crystal, symmetry, case, theory, remark, highest zone-center phonon frequency [cm-1]
CsLuO2, "P63/mmc, #194", on the lattice of RbLuO2, r²SCAN, without LO-TO splitting, 528
TaWV2S8, P3m1, -, rVV10, without LO-TO splitting, 403